WSiC2 (P3m1) / PET-OMat-S (machine-learned potential) / formation energy: 0.23 eV/atom
Sr2N (R-3m) / DFT-PBEsol / formation energy: -0.65 eV/atom